Crystal & Space group & Case & Method & dNN(Mn–N) at q = +1 [Å] & Distance of the Mn atom from the lattice site, charge +1 [Å] & dNN(Mn–N) at q = 0 [Å] & Distance of the Mn atom from the lattice site, charge 0 [Å] & dNN(Mn–N) at q = -1 [Å] & Distance of the Mn atom from the lattice site, charge -1 [Å] \\
\hline
CN4Si2 & Aea2, No. 41 & substitutional Mn on the Si site & DFT-HSE06 & 1.71 & 0.05 & 1.81 & 0.16 & 1.90 & 0.22 \\